Computed values

At the optB88-vdW//rev-vdW-DF2 level, the reaction CCHO* + O* → CCO* + OH* on the Ru(10-15) surface (remark: the same calculation in rev-vdW-DF2 missed its lab check) shows an E_TS − E_IS, with the reactants adsorbed separately as the initial state of 2.21 eV.

At the rev-vdW-DF2 level, the reaction MoOCl4* + Si* → MoOCl3* + SiCl* on the Mo(321) surface (remark: this method missed its lab check; close to its periodic image, so may depend on the cell's size; only an estimate, as no saddle converged; further bonds break past the saddle) shows an E_TS − E_IS, with the reactants adsorbed separately as the initial state of 0.24 eV.

According to optB88-vdW//rev-vdW-DF2, the reaction Ir(cod)* + O* → Ir* + cyclo[CH(O)CH2CH2CHCHCH2CH2CH]* on Ir(211) (cod: 1,5-cyclooctadiene) (remark: the same calculation in rev-vdW-DF2 missed its lab check; a much lower path may exist; only an estimate, as no saddle converged; further bonds break past the saddle) has an E_TS − E_IS, with the reactants adsorbed separately as the initial state of 3.53 eV.

According to rev-vdW-DF2, the reaction Rh(acac)(cod)* + O* → Rh(cyclo[CH2CH2CHCHCH2CHCHCH])(acac)* + OH* on Rh(111) (acac: acetylacetonate, cod: 1,5-cyclooctadiene) (remark: this method missed its lab check) has an E_TS − E_IS, with the reactants adsorbed separately as the initial state of 1.66 eV.